Simulation summary

As3 Ga6 In2 P1 Sb4 (Fmm2) by B1WC (remark: doubtful: it includes the strain energy of another functional's geometry) => mixing enthalpy with respect to P-4m2 InGa3P2Sb2 and P-4m2 InGa3As2Sb2 -0.014 meV/atom